Calculated properties

DFT (r2SCAN) predicts that La2Mg2Ru (No. 15) has a reflectance (λ = 450 nm) of 55 %, a reflectance (λ = 550 nm) of 53 %, a reflectance (λ = 633 nm) of 53 % and a reflectance (λ = 650 nm) of 53 %.
DFT (r2SCAN) gives La6ZnAl5 (No. 65) a reflectance (λ = 450 nm) of 70 %, a reflectance (λ = 550 nm) of 58 %, a reflectance (λ = 633 nm) of 57 % and a reflectance (λ = 650 nm) of 58 %.
DFT (r2SCAN) gives La2NiGa (No. 11) a reflectance (λ = 450 nm) of 52 %, a reflectance (λ = 550 nm) of 55 %, a reflectance (λ = 633 nm) of 54 % and a reflectance (λ = 650 nm) of 55 %.
DFT (r2SCAN) gives LaCoGa4 (No. 63) a reflectance (λ = 450 nm) of 57 %, a reflectance (λ = 550 nm) of 61 %, a reflectance (λ = 633 nm) of 60 % and a reflectance (λ = 650 nm) of 60 %.
DFT (r2SCAN) predicts that YMoN2 (Pnma) has a reflectance (λ = 450 nm) of 40 %, a reflectance (λ = 550 nm) of 37 %, a reflectance (λ = 633 nm) of 37 % and a reflectance (λ = 650 nm) of 37 %.
DFT (r2SCAN) predicts that Rh4Zn3Sn (R-3m) has a reflectance (λ = 450 nm) of 52 %, a reflectance (λ = 550 nm) of 53 %, a reflectance (λ = 633 nm) of 52 % and a reflectance (λ = 650 nm) of 51 %.
DFT (r2SCAN) predicts that Ca3Pt4Sn4 (No. 217) has a reflectance (λ = 450 nm) of 49 %, a reflectance (λ = 550 nm) of 50 %, a reflectance (λ = 633 nm) of 52 % and a reflectance (λ = 650 nm) of 52 %.
DFT (r2SCAN) predicts that Sr3Ag2Au (No. 65) has a reflectance (λ = 450 nm) of 51 %, a reflectance (λ = 550 nm) of 41 %, a reflectance (λ = 633 nm) of 40 % and a reflectance (λ = 650 nm) of 40 %.
DFT (r2SCAN) gives Y2MgZn4Al3 (No. 115) a reflectance (λ = 450 nm) of 52 %, a reflectance (λ = 550 nm) of 57 %, a reflectance (λ = 633 nm) of 58 % and a reflectance (λ = 650 nm) of 57 %.
DFT (r2SCAN) predicts that Na2MgRhO4 (No. 10) has a reflectance (λ = 450 nm) of 15 %, a reflectance (λ = 550 nm) of 13 %, a reflectance (λ = 633 nm) of 15 % and a reflectance (λ = 650 nm) of 15 %.
DFT (r2SCAN) gives CuGe2SiAs4 (Fmm2) a reflectance (λ = 450 nm) of 43 %, a reflectance (λ = 550 nm) of 41 %, a reflectance (λ = 633 nm) of 38 % and a reflectance (λ = 650 nm) of 38 %.
DFT (r2SCAN) gives Sc4Rh2Pd (No. 166) a reflectance (λ = 450 nm) of 37 %, a reflectance (λ = 550 nm) of 52 %, a reflectance (λ = 633 nm) of 52 % and a reflectance (λ = 650 nm) of 54 %.
r2SCAN+rVV10 predicts that InTa2Se4 (No. 44) has a reflectance (λ = 450 nm) of 41 %, a reflectance (λ = 550 nm) of 33 %, a reflectance (λ = 633 nm) of 32 % and a reflectance (λ = 650 nm) of 33 %.
DFT (r2SCAN) gives CrFe2 (No. 164) a reflectance (λ = 450 nm) of 59 %, a reflectance (λ = 550 nm) of 57 %, a reflectance (λ = 633 nm) of 56 % and a reflectance (λ = 650 nm) of 56 %.
DFT (r2SCAN) gives Sr3Sn2N2 (No. 139) a reflectance (λ = 450 nm) of 36 %, a reflectance (λ = 550 nm) of 30 %, a reflectance (λ = 633 nm) of 31 % and a reflectance (λ = 650 nm) of 34 %.
DFT (r2SCAN) gives Ca2Pd2Sn3 (C2/m) a reflectance (λ = 450 nm) of 52 %, a reflectance (λ = 550 nm) of 54 %, a reflectance (λ = 633 nm) of 56 % and a reflectance (λ = 650 nm) of 56 %.